Computed values

Compound & System & Method & Remark & Zn–S distance for the bond formed in the reaction, in the product [Å] & H–O distance for the bond formed in the reaction, in the product [Å] \\
\hline
hexagonal wurtzite ZnO(0001) surface hydroxylated with 5.6 bridge-bonded OH per nm² & reaction OH* + EtSH → SEt* + H2O (surface group's replacement), 1.08 nm² supercell & r2SCAN+rVV10 & the polar slab has an unscreened field; the product isn't quite the equation's & 2.44 & 0.96 \\